[ωB97M-V/C-PCM//B3LYP-D4 with no outer waters] conversion of aqueous [Cu(H2O)6]²⁺ to [Cu(C2H3O2)(H2O)5]⁺ by uptake of C2H3O2⁻ and loss of H2O, ligand, in any protonation state: acetate (remark: the same calculation in ωB97M-V/SMD missed its lab check): decadic logarithm of the complexation constant at 25 °C = 15.9
[ωB97M-V/SMD//B3LYP-D4 with 12 explicit outer waters] aqueous complexation reaction [Fe(H2O)6]³⁺ + C3H6NO3⁻ = [Fe(C3H6NO3)(H2O)4]²⁺ + 2 H2O, ligand, in any protonation state: L-serinate (remark: this method missed its lab check; the method's mean absolute error on like measurements is 1.8 log units): decadic logarithm of the complexation constant at 25 °C = 11.7, ΔG°_rxn(25 °C) = -66.6 kJ/mol
[PBE0-D3(BJ)/SMD//B3LYP-D4 with no outer waters] the aqueous equilibrium [Ru(H2O)6]³⁺ + C8H4O4²⁻ ⇌ [Ru(C8H5O4)(OH)(H2O)4]⁺ + H2O, ligand, in any protonation state: phthalate (remark: the same calculation in ωB97M-V/SMD missed its lab check; the method's mean absolute error on like measurements is 8.8 log units): decadic logarithm of the complexation constant at 25 °C = 26.0
[r²SCAN-D4/SMD//B3LYP-D4 with 12 explicit outer waters] complexation equilibrium [SbCl4(H2O)]⁻(aq) + Cl⁻(aq) ⇌ [SbCl5]²⁻(aq) + H2O (remark: the same calculation in ωB97M-V/SMD missed its lab check; the method's mean absolute error on like measurements is 1.9 log units): decadic logarithm of the complexation constant at 25 °C = -2.1
[DLPNO-CCSD(T)/CBS//B3LYP-D4 plus ωB97M-V/SMD solvation with no outer waters] substitution of CH3O3S⁻ for H2O in aqueous [Ga(H2O)6]³⁺ to form [Ga(CH3O3S)(H2O)5]²⁺, ligand, in any protonation state: methanesulfonate (remark: the same calculation in ωB97M-V/SMD missed its lab check; the method's mean absolute error on like measurements is 9.5 log units): decadic logarithm of the complexation constant at 25 °C = 5.4
[PBE0-D3(BJ)/SMD//B3LYP-D4 with 12 explicit outer waters] conversion of aqueous [Cu(H2O)6]²⁺ to [Cu(NCS)(H2O)5]⁺ by uptake of NCS⁻ and loss of H2O, ligand, in any protonation state: thiocyanate (remark: the same calculation in ωB97M-V/SMD missed its lab check; the method's mean absolute error on like measurements is 2.2 log units): decadic logarithm of the complexation constant at 25 °C = 4.5
[ωB97M-V/SMD//B3LYP-D4 with no outer waters] aqueous equilibrium [Ce(H2O)9]⁴⁺ + F⁻ ⇌ [CeF(H2O)7]³⁺ + 2 H2O (remark: this method missed its lab check; the method's mean absolute error on like measurements is 8.1 log units): decadic logarithm of the complexation constant at 25 °C = 28.3, ΔG°_rxn(25 °C) = -161.7 kJ/mol
[ωB97M-V/SMD//B3LYP-D4 with no outer waters] complexation equilibrium [MoF5(H2O)]⁻(aq) + F⁻(aq) ⇌ [MoF6]²⁻(aq) + H2O (remark: this method missed its lab check; the method's mean absolute error on like measurements is 8.1 log units): decadic logarithm of the complexation constant at 25 °C = 14.5, ΔG°_rxn(25 °C) = -82.8 kJ/mol